| Compound | Symmetry | System | Theory | Relative coherence contribution to the lattice thermal conductivity at room temperature (BTE, r2SCAN, one element's mass changed) [%] | Four-phonon contribution to the total scattering rate of heat-carrying phonons at room temperature with one element's mass modified (BTE, r2SCAN) [%] | κ-weighted median phonon MFP at room temperature with mass substitution on one element (Boltzmann transport, r2SCAN meta-GGA) [nm] | a-axis lattice thermal conductivity κ_lat at room temperature with mass substitution on one element (r2SCAN, phonon BTE) [W m-1 K-1] | κ_L along b at room temperature (r2SCAN, phonon BTE, modified mass for one element) [W m-1 K-1] | c-axis lattice thermal conductivity at room temperature from the Boltzmann transport equation in r2SCAN with the atomic mass of one element altered [W m-1 K-1] |
|---|---|---|---|---|---|---|---|---|---|
| pyrochlore La₂Sn₂O₇ | - | temperature: 300, mass of: La, mass: 175.0 | Boltzmann equation in r2SCAN, with La's mass set to 175 | 6.02 | 5.7 | 116.1 | 7.00 | 7.00 | 7.00 |
| In4Se3S | Cm | temperature: 300, mass of: S, mass: 79.0 | Boltzmann equation in r2SCAN+rVV10, with S's mass set to 79 | 1.00 | 17.0 | 81.2 | 1.72 | 11.37 | 10.37 |